r²SCAN run on TiSi2O6 in C222, No. 21 finished: direction-averaged hole mass m_h (harmonic mean) = 2.073 m0
PBE run on Ta2NbVO10 in Pm, No. 6, -2.4% biaxial strain in the (001) plane finished: direction-averaged hole mass m_h (harmonic mean) = 2.793 m0, strain energy = 13.19 meV/atom, mean in-plane stress (negative in compression) = -6.635 GPa
PBEsol run on InGaN2 in P3m1, No. 156, +2.4% biaxial strain in the (0001) plane, other dimensions held (remark: doubtful: the gap is so narrow that the bands may be inverted) finished: direction-averaged hole mass m_h (harmonic mean) = 0.108 m0
PBE run on ZnCdP2S6, sheet, +2% biaxial strain in its plane finished: direction-averaged hole mass m_h (harmonic mean) = 0.753 m0, strain energy = 6.170 meV/atom, mean in-plane 2D stress (positive = tensile) = 1.555 N/m
PBE run on AgHgAsTe3 in Cc, No. 9 (remark: doubtful) finished: direction-averaged hole mass m_h (harmonic mean) = 0.351 m0
GLLB-SC run on Ta3NbO10 in Pmm2, +1.5% biaxial strain in the (001) plane finished: direction-averaged hole mass m_h (harmonic mean) = 2.162 m0
PBEsol run on MgCdZn8O10 in P3m1, No. 156 (remark: doubtful: the gap is so narrow that the bands may be inverted) finished: direction-averaged hole mass m_h (harmonic mean) = 0.690 m0
LDA run on Sr2TiSnO6 in P4/mmm, No. 123 (remark: doubtful) finished: direction-averaged hole mass m_h (harmonic mean) = 1.070 m0
PBEsol run on HfTiO4 in Pmmm, No. 47, +6.75% shear strain between [100] and [001] finished: direction-averaged hole mass m_h (harmonic mean) = 2.396 m0, strain energy = 16.55 meV/atom, τ = 6.887 GPa
r²SCAN run on Ti4Pt3NiGe4 in R3m, No. 160, +3% biaxial strain in the (0001) plane finished: direction-averaged hole mass m_h (harmonic mean) = 0.661 m0, strain energy = 27.14 meV/atom, mean in-plane stress (negative in compression) = 8.403 GPa
r²SCAN run on WMo3Te8 in Imm2, at 3 GPa finished: direction-averaged hole mass m_h (harmonic mean) = 1.268 m0
vdW-DF run on KNaTaNbO6 in Pmmm, No. 47, -2.4% biaxial strain in the (100) plane (remark: doubtful) finished: direction-averaged hole mass m_h (harmonic mean) = 1.500 m0
PBE+D3(BJ) run on AuCl in P42/ncm, No. 138 finished: direction-averaged hole mass m_h (harmonic mean) = 0.744 m0
PBE run on SnSSe, 2D sheet finished: direction-averaged hole mass m_h (harmonic mean) = 0.365 m0
PBEsol+U run on Pb2HfTiO6 in P4mm, No. 99, +0.75% biaxial strain in the (100) plane finished: direction-averaged hole mass m_h (harmonic mean) = 0.538 m0, strain energy = 1.045 meV/atom, mean in-plane stress (negative in compression) = 1.647 GPa
PBE run on Ga2SeS, 2D sheet, +1% biaxial strain in its plane (remark: doubtful) finished: direction-averaged hole mass m_h (harmonic mean) = 2.405 m0
PBEsol run on rhombohedral KNbO3 in R3m (remark: doubtful) finished: direction-averaged hole mass m_h (harmonic mean) = 1.651 m0
PBE run on wurtzite GaP, -1.5% biaxial strain in the (0001) plane finished: direction-averaged hole mass m_h (harmonic mean) = 0.254 m0, strain energy = 5.652 meV/atom, mean in-plane stress (negative in compression) = -2.972 GPa [experiment: unstrained GaP (F-43m): hole mass 0.67 m_e (300 K)]
LDA run on YI3, sheet finished: direction-averaged hole mass m_h (harmonic mean) = 0.437 m0
revPBE run on CsCaHfNbO6 in F-43m (remark: doubtful) finished: direction-averaged hole mass m_h (harmonic mean) = 1.539 m0
PBEsol run on ScCu2GaO4 in P-3m1, No. 164, at 3 GPa (remark: doubtful) finished: direction-averaged hole mass m_h (harmonic mean) = 0.997 m0
LDA run on Mg2ZrTiO6 in R3 (remark: doubtful) finished: direction-averaged hole mass m_h (harmonic mean) = 1.202 m0
PBE run on Ca4PSbO in I4mm, +1.6% biaxial strain in the (001) plane finished: direction-averaged hole mass m_h (harmonic mean) = 0.338 m0, strain energy = 4.331 meV/atom, mean in-plane stress (negative in compression) = 1.804 GPa
optB88-vdW run on TaNbO5 in P21/m (remark: doubtful) finished: direction-averaged hole mass m_h (harmonic mean) = 2.346 m0
revPBE run on Mg2Sc2AlGaO8 in Pm, No. 6 (remark: doubtful) finished: direction-averaged hole mass m_h (harmonic mean) = 2.250 m0
PBEsol run on InAl2As2Sb in Imm2 (remark: doubtful) finished: direction-averaged hole mass m_h (harmonic mean) = 0.404 m0
vdW-DF-cx run on TiSiO4 in Pmma, No. 51, +0.75% biaxial strain in the (001) plane (remark: doubtful) finished: direction-averaged hole mass m_h (harmonic mean) = 1.323 m0
mBJ run on Mg3CdZn4S8 in Pm, No. 6 finished: direction-averaged hole mass m_h (harmonic mean) = 0.848 m0
PBE run on Pb3Zn2SeTe4 in C2/m, No. 12 finished: direction-averaged hole mass m_h (harmonic mean) = 0.367 m0
PBE run on Zn6GaAl3O12 in Cm, -1% uniaxial strain along [001] finished: direction-averaged hole mass m_h (harmonic mean) = 1.208 m0, strain energy = 0.429 meV/atom, uniaxial tensile stress (negative in compression) = -1.257 GPa
PBEsol run on Mg2Zn3O5 in I-4m2, No. 119, +1.5% uniaxial strain along [001], other dimensions held (remark: doubtful: the differences between the cells may be largely numerical noise or rounding) finished: direction-averaged hole mass m_h (harmonic mean) = 0.851 m0
PBE+D3(BJ) run on InAlS3 in Cm, No. 8, -2% uniaxial strain along [010] finished: direction-averaged hole mass m_h (harmonic mean) = 0.605 m0, strain energy = 2.442 meV/atom, uniaxial tensile stress (negative in compression) = -1.894 GPa